Computed values

With DFT-r2SCAN, we obtain for ScRhPtZn in No. 216 a unit cell dimension a of 6.250 Å, a calculated density of 11.11 g/cc, an average distance from each atom to its closest neighbor of 2.706 Å and a minimum distance between any two atoms of 2.706 Å.
Calculations on Ba3CaRh8In4 in No. 166 with SevenNet-l3i5 (machine-learned potential) yield a bulk modulus K of 48 GPa.
Calculations on a neutral vacant Cd site (VCd) in Cd2Zn2SSe3 in No. 38 (32-atom cell, from the pure elements) with DFT-PBEsol yield a ΔE_f of 3.2 eV.
With PBEsol+D3, we obtain for a neutral vacant Se site (VSe) (site 4 of 5) in Ga6Al2Se5S3 in No. 156 (48-atom cell, from the pure elements) (remark: doubtful: it includes the strain energy of another functional's geometry) a ΔE_f of 2.7 eV.
Calculations on a Si atom occupying a Ga lattice site (SiGa) (site 2 of 3) in Sr2Au3Ga4Sb in No. 21 (1 in 12) with DFT-PBEsol yield a c lattice constant of 10.90 Å, an average distance from the impurity site to the 4 nearest atoms of 2.524 Å and a lattice volume change on a per-atom basis of -0.572 %.
Calculations on a neutral vacant In site (VIn) (site 1 of 2) in In2Al4N5As in No. 156 (48-atom cell, from the pure elements) with BEEF-vdW (remark: doubtful: it includes the strain energy of another functional's geometry) yield a ΔE_f of 2.6 eV.
Calculations on MgZn4Se4Te in No. 8 with DFT-PBEsol yield an E_form of -0.7 eV/atom.
With mBEEF, we obtain for a neutral vacant N site (VN) (next to 2 Sc and 4 Y) in Y2Sc3InN6 in No. 10 (24-atom cell, from the pure elements) (remark: doubtful: it includes the strain energy of another functional's geometry) a ΔE_f of 4.3 eV.
Calculations on RbKAg2Te2(11-20) surface in No. 164 (7.1 Å film) with HSE12s yield an E_vac − E_VBM of 4.9 eV.
With DFT (LDA), we obtain for Li3ScBi2 in No. 12 (remark: doubtful: the average over energy may be far from the value at the Fermi level itself, and can even change the other way) a mean density of states in a window of roughly ±0.4 eV centred on E_F of 0.245 states/eV per atom.
With DFT-HSE06, we obtain for ScZrNi2 in No. 225 a mean density of states in a window of roughly ±0.4 eV centred on E_F of 0.578 states/eV per atom.
With DFT (LDA), we obtain for Ti3Cu2Al4(0 1 0) surface in No. 12 (8.5 Å film) a vacuum work function of 4.4 eV.
Calculations on a Cd atom occupying a Ge lattice site (CdGe) (5-fold site) in CaGe2O5 in No. 55 (1 in 8) with DFT-HSE06 (remark: doubtful) yield an energy of substitution of 6.2 eV.
Calculations on NbS2Br2 in C2/m with rVV10 yield an average volume per atom of 25 Å^3/atom.
With DFT-HSE06, we obtain for the (110) surface of Na3BrI2 in I4/mmm (6.3 Å film) an E_vac − E_VBM of 6.9 eV.
With MACE-MPA-0 (machine-learned potential), we obtain for a neutral Ni antisite on the Pt site (NiPt) (next to 7 Al and 1 Ni) in Pt3NiCuAl7 in No. 38 (24-atom cell, from the pure elements) a ΔE_f of 1.3 eV.